We ran an optimally tuned hybrid (PBE-based) on AsMg2N3 in Cmc21, #36 and found that its tuned percentage of short-range HF exchange is 26.1 % and its Wannier spread Ω of the orbital used for tuning is 1.44 Å².

We ran an optimally tuned hybrid (PBE-based) on 2H delafossite AgAlO2 and found that its tuned percentage of short-range HF exchange is 32.5 % and its Wannier spread Ω of the orbital used for tuning is 0.94 Å².

We ran an optimally tuned hybrid (PBE-based) on ordered chalcopyrite P2SnZn and found that its tuned percentage of short-range HF exchange is 21.5 % and its Wannier spread Ω of the orbital used for tuning is 3.05 Å².